clean Rh(111), ordered monolayer of the phosphonic acid C6H7O3P (R-PO(OH)2 → RPO3H* + ½ H2, R = phenyl), surface density 4.02 molecules per nm², 2 in each cell
functional: rev-vdW-DF2
⟨N_bonds⟩ (molecule–surface): 2 per molecule
average length of the bonds between the molecule's oxygen and surface rhodium: 2.12 Å